Simulation summary

Formula, Symmetry, System, Functional, Remark, Aluminum-27 A-tensor principal value closest to zero [MHz], Intermediate-magnitude principal value of the ²⁷Al hyperfine tensor [MHz], Aluminum-27 A-tensor principal value with the largest magnitude [MHz]
alpha-aluminum(III) oxide, "R-3c, #167", "Na dopant on an Al site (NaAl), charge -1, spin 1/2, about C1 symmetry, nucleus: Al with 6 O at 1.78 to 2.03 Å, 1.96 Å from the atom with the most spin", HSE06 hybrid DFT, the isotropic part lacks core polarization, -13.2, -15.5, -16.1
wurtzite AlN, P63mc, "Ru on Al's site, charge -1, spin 1, about C3v symmetry, nucleus: Al with 4 N at 1.82 to 1.90 Å, 3.15 Å from the atom with the most spin, mean of 6 alike", HSE06 hybrid DFT, the ground state is unsure; the isotropic part lacks core polarization, 4.52, 6.01, 6.60